crystal & case & functional & remark & result \\
\hline
O vacancy with added H near the interface of orthorhombic Hf0.5Zr0.5O2(100) on amorphous SiO2 & in orthorhombic Hf0.5Zr0.5O2, 3.0 Å from interface 1 & TASK & one site in one model; the same calculation in HSE06 missed its lab check & CTL (+1/0) relative to the o-Hf0.5Zr0.5O2 VBM 4.65 eV \\
oxygen interstitial near the interface between orthorhombic Hf0.5Zr0.5O2(100) and amorphous Al2O3 & depth of 4.1 Å in amorphous Al2O3 from interface 1, 3 Al neighbor(s) in charge state 0, 3 Al neighbor(s) in charge state -2 & r²SCAN & one site in one model; a metastable level in HSE06; its depth differs with its charge; the same calculation in HSE06 missed its lab check & CTL (-1/-2) relative to the o-Hf0.5Zr0.5O2 VBM 1.06 eV \\